Formula & Symmetry & Case & Functional & Remark & Result \\
\hline
Zn$_{2}$AgY$_{3}$Mg$_{3}$ & P31m & neutral zinc antisite on the yttrium site (Zn$_\text{Y}$), 27-atom supercell & WC & - & density of states within about 0.4 eV of the Fermi level 0.786 states/eV per atom \\
(0 0 1)-oriented Pd$_{3}$Mn$_{2}$ surface & I4/mmm & 15.5-Å-thick slab & PBEsol+SOC & not the ground state & density of states within about 0.2 eV of the Fermi level 0.511 states/eV per atom; largest spin moment on one atom 3.901 μB; largest orbital moment on one atom, in size 0.028 μB \\
Nb2RhAu2 & Immm & - & SevenNet-l3i5 (machine-learned potential) & without LO-TO splitting & highest zone-center phonon frequency 218 cm⁻¹ \\
Pd$_{2}$GdSi & Pnma & - & SevenNet-0 (machine-learned potential) & - & bulk modulus 118 GPa \\
WRh2Cu & I4/mmm & (100) surface, 9.6 Å film & r2SCAN+SOC & - & calculated band gap 0.00 eV \\
scheelite-type VLuO$_{4}$ & - & - & LAK & - & mean electron effective mass 2.18 electron masses \\
Heusler GaMnCo$_{2}$ & - & molybdenum-on-manganese substitution (Mo$_\text{Mn}$), site fraction 1/8 & DFT (PBEsol) & - & substitution energy 0.28 eV \\
GaFeMn$_{2}$ & P4/mmm & neutral gallium vacancy (V$_\text{Ga}$), 32-atom supercell & DFT (PBEsol) & - & mean outward shift of the defect site's first shell of neighbours -0.067 Å; largest shift of a host atom 0.125 Å \\